## amorphous phase of WO3, reaction W-O + HF → W-F + H-O of one molecule with one W-O bond, at one 1.93 Å bond picked as typical, with the attacked W bonded to 6 O, and the leaving O to 2 W at an angle of 109° to the bond
PBE0-D3(BJ) on r2SCAN+rVV10 geometries results
remark: a learned potential made the glass; its cells are open ones, with large voids
computed E_LUMO − E_HOMO at Γ for the starting cell without the molecule: 4.51 eV
computed zone-center band gap of the supercell with the intact molecule next to the reaction site: 4.52 eV

## AlN with dual cation substitution by Mg (16.7%) and Ti (16.7%) in the layered-hexagonal (h-BN-type) phase, layers held planar, clamped to the wurtzite phase's (0001) plane at -2% biaxial strain, one quasi-random Al32Mg8Ti8N48 cell
r2SCAN results
remark: not checked against measurements
cell length a: 3.126 angstrom
unit-cell edge c: 4.530 angstrom

## HCO adsorbed on Mo(110) precovered with 2.3 (EtCp) per nm², 1.75 nm² cell
optB88-vdW//rev-vdW-DF2 results
remark: the same calculation in rev-vdW-DF2 missed its lab check on clean surfaces
E_form (ref. CH4(g), H2O(g), H2(g)): 0.28 eV

## amorphous SiO2 (1.4 free OH nm⁻²), one impact of a neutral 50 eV Ar atom, incident at 30° from the normal, on a line that passes 1.65 Å from O 0.6 Å below the top and 1.90 Å from Si 1.2 Å below the top, slab at 0 K
r2SCAN+rVV10 on r2SCAN geometries results
remark: not checked against measurements; one trajectory, not a mean; a learned potential made the glass
ΔE from the pre-impact slab and free projectile to the relaxed slab and everything that left it, at rest: 4.77 eV

## (110)-oriented SrTiO3/SrHfO3 perovskite superlattice, 2 and 2 cation planes in turn, stress-free, space group Pc, pseudocubic axes a ≤ b, single domain at 0 K and fixed strain
LDA results
remark: the same calculation in r2SCAN+rVV10 missed its lab check; the cell is polar, so this may be a frozen ferroelectric's response; omits the quantum motion that keeps real SrTiO3 non-polar
min. principal dielectric constant (static): 32.2
intermediate principal static dielectric constant: 52.6
static relative permittivity εr (maximum principal value): 61.1

## dissociation SiH4* → SiH3* + H* on the mixed Ru/Si-terminated RuSi(110) surface (CsCl structure) precovered with 2.1 tmm per nm², 0.97 nm² cell, tmm: trimethylenemethane
harmonic transition-state theory on r2SCAN+rVV10//rev-vdW-DF2 results
remark: the same calculation in rev-vdW-DF2 missed its lab check on clean surfaces' barriers
common logarithm of the rate constant of the back reaction in s⁻¹ per site, at 300 °C and unit coverages: 8.1
log₁₀ of the reaction probability per gas-surface collision at 300 °C, without blocking by the layer: 0.0

## amorphous InGaZnO4 of low density (5.53 g/cm³), O atom (neighbours Zn at 1.89 Å (which has 4 O), In at 2.08 Å (6 O), In at 2.10 Å (5 O); 2.71 Å from the defect) at an O vacancy with one H 2.1 Å away (charge 0; as H on metal; the missing O was bonded to 2 In and 1 Zn; the metals nearest to the vacant site are In at 2.1 Å, In at 2.1 Å, Zn at 2.4 Å, Zn at 3.6 Å and Zn at 3.6 Å)
HSE06 on r2SCAN geometries results
remark: not checked against measurements; a learned potential made the glass; the structure isn't a minimum in HSE06; it may ionize in a larger cell; this form is never the stable one in HSE06
isotropic ¹⁷O hyperfine constant a_iso: -39.4 MHz
principal ¹⁷O HFCC (smallest in magnitude): -32.0 MHz
intermediate-magnitude ¹⁷O A-tensor principal component: -32.3 MHz
principal value of A(¹⁷O) with the largest magnitude: -53.8 MHz

## amorphous Ga-Zn-O with Ga:Zn = 2:1, O atom (bonded to 2 Ga and 1 Zn; 2.97 Å from the defect) at interstitial H (charge -1; as a hydroxyl; nearest metals Zn at 2.2 Å, Zn at 2.5 Å, Ga at 2.5 Å, Ga at 2.7 Å and Ga at 2.7 Å)
r2SCAN results
remark: not checked against measurements; a learned potential made the glass; the structure isn't a minimum in HSE06; metals trap two of the electrons; includes a lasting rearrangement of the glass; without the cell's charged background, about 0.2 eV higher per unit of positive charge; with the core hole its sign may differ
initial-state O 1s core-level shift (CLS) from the mean O binding energy in the defect-free film: -0.07 eV
ΔEB(O 1s, initial state) with respect to the same site in the defect-free cell: -0.18 eV

## a bilayer of WSSe (S-W-Se from the bottom) on WSSe (Se-W-S from the bottom) in AbA BcB stacking, under a vertical pressure of 8 GPa, sites lettered from the bottom, anions in capitals
rev-vdW-DF2 results
remark: not checked against measurements; sensitive to the choice of valence shells
van der Waals gap (distance between facing atomic planes): 2.526 angstrom

## amorphous In-Zn oxide (In:Zn = 1:2), O atom (bonded to 4 In; 3.38 Å from the defect) at interstitial H (charge -1; as a hydroxyl; nearest metals In at 2.4 Å, Zn at 2.5 Å, Zn at 2.5 Å, In at 2.6 Å and Zn at 3.4 Å)
r2SCAN results
remark: such values missed their lab check; a learned potential made the glass; it may ionize in a larger cell; metals trap two of the electrons, and in HSE06 such forms are almost never as stable as charge +1
electric quadrupole coupling constant C_Q of the O-17 nucleus: 1.80 MHz
ηQ: 0.46

## bare Co(0001) slab, surface Co atom (bonded to 9 Co, and to I of the adsorbate; level with the adsorbate-free surface's top heavy atom; one of 10 alike) beside reacted SiI4 (split into Si (on Co) and 4 × I (on Co)), coverage 1.19 per nm²
r2SCAN ΔSCF on r2SCAN+rVV10 geometries results
remark: its lab check passed, but had no case like this; its calibration, in a metal, may not carry over; other products may be lower; about the mean of a spin-split line
EB(Co 2p3/2) (EF = 0, calibrated to one experimental line): 778.31 eV

## gaseous AlMe2(PH3), name: dimethyl(phosphine)aluminium
binary-encounter-Bethe (BEB) theory on G0W0 levels//ωB97X-D3(BJ) results
remark: not checked against measurements
total electron-impact ionization cross section at 50 eV: 16.0 Å²
total electron-impact ionization cross section at 70 eV: 16.0 Å²
total electron-impact ionization cross section at 100 eV: 14.8 Å²
total electron-impact ionization cross section at 200 eV: 11.0 Å²
total electron-impact ionization cross section at 500 eV: 6.14 Å²
total electron-impact ionization cross section at 1000 eV: 3.64 Å²